HSE06 gives wurtzite cobaltous oxide a computed band gap E<sub>g</sub> of 2.25 eV.
r2SCANh gives Cs<sub>3</sub>NaCu<sub>2</sub>Te<sub>2</sub>S (#63) a computed band gap E<sub>g</sub> of 2.43 eV.
r2SCAN gives CsScW<sub>2</sub>O<sub>8</sub> (#164) a computed band gap E<sub>g</sub> of 4.64 eV.
r2SCANh predicts that MgCdSi2P4 (I-4) has a computed band gap E<sub>g</sub> of 2.19 eV.